DFT results

formula; case; theory; remark; principal ²⁷Al hyperfine value (smallest in size) [MHz]; principal ²⁷Al hyperfine value (middle in size) [MHz]; principal ²⁷Al hyperfine value (largest in size) [MHz]
sapphire (Al2O3); (C_Al–O_i) defect complex, charge 0, spin 1/2, about C1 symmetry, nucleus: Al with 6 O at 1.80 to 2.02 Å, 1.86 Å from the atom with the most spin; HSE06; "this charge is never the stable one; the isotropic part lacks core polarization"; -9.61; -11.5; -12.4
2H-AlN; (V_Al–V_N) defect complex, charge +1, spin 1/2, about C1 symmetry, nucleus: Al with 4 N at 1.87 to 1.89 Å, 1.88 Å from the atom with the most spin; HSE06; the isotropic part lacks core polarization; -22.1; -27.0; -27.6